Calculated properties

Within r2SCAN+rVV10, tin(II) metaphosphate (SnP₂O₆) [Pbca] is found to have a calculated E_gap of 4.06 eV. C₂₆H₄₀P₂ [P-1] was studied in r2SCAN+rVV10, where its valence-band separation Ev1 − Ev2 equals 0.05 eV.